When the band of the skeletal bend at Si bonded to C and three O (the lower in wavenumber of 2 such; 2 modes per cell) at the reacting site after the step O-H* + SiPh(OMe)3 → O-SiPh(OMe)2* + MeOH on a-SiO2 surface at a coverage of 4.1 OH/nm² (1.5 nm² cell) is calculated with r2SCAN+rVV10 (remark: not checked against measurements; one small patch, and a learned potential made the glass; the product may have lower forms; less sure, as it couples to atoms that were held), the I_IR per cell (E ⊥ surface) is 24 km/mol. We ran r2SCAN+rVV10 on the band of the symmetric Si-Cl stretch of Cl bonded to Si (mixed with the Si-Si stretch of SiH bonded to two Cl and Si; one mode per cell) at the reacting site after the step SiH2Cl2(g) → SiHCl2* + H* (at two neighbouring top atoms (bare Si and bare Si)) on (111)-oriented silicon with hydrogen surface termination outside the reaction site (1.2 nm² cell) (remark: not checked against measurements; this method's intensities are noisy on Si and Ge, and weak ones by twofold or more; the product may have lower forms) and found that its I_IR per cell (E ⊥ surface) is 21 km/mol.